Calculated properties

Calculations on ZnSe in P63mc (on the lattice of ZnS) with GGA-PBEsol yield a mean distance to the nearest neighbour of 2.318 Å and a mean distance from the Se site to its 4 nearest neighbours of 2.319 Å.